{"formula": "Hf2ZrS6", "case": "neutral hafnium vacancy (V_Hf) in a sheet, supercell size: 36 atoms", "xc": "HSEsol", "remark": "doubtful: the cell's symmetry or starting geometry may have kept it from a lower structure", "workfunction [eV]": 6.7}
{"formula": "YTaC2", "sg": "R-3m", "case": "(11-20) surface, 9.7 Å film", "xc": "DFT-r2SCAN", "workfunction [eV]": 3.0}
{"formula": "Ta2W", "sg": "P4/mmm", "case": "(110) surface, 9.2 Å film", "xc": "DFT-PBE", "workfunction [eV]": 4.7}
{"formula": "TaWGe2Si2", "case": "(100) thin film, roughly 8 angstroms thick, using the ordered phase's crystallographic axes", "xc": "DFT-r2SCAN", "workfunction [eV]": 4.4}
{"formula": "PdAg3", "case": "(100) thin film, t ≈ 10 Å, outermost Pd atoms replaced with Mg", "xc": "DFT-PBE", "workfunction [eV]": 4.0}
{"formula": "BiSbS3", "case": "Sn substituting for Bi in a sheet, 1 in 4", "xc": "HSEsol", "workfunction [eV]": 5.8}
{"formula": "MoAsBr", "sg": "R3m, #160", "case": "two-dimensional structure, 4-layer-thick film", "xc": "DFT (LDA)", "remark": "doubtful", "workfunction [eV]": 5.9}
{"formula": "Rh2SiGe", "sg": "Pmc2_1, #26", "case": "(010)-oriented surface, t_film = 6.4 Å", "xc": "DFT (LDA)", "workfunction [eV]": 4.8}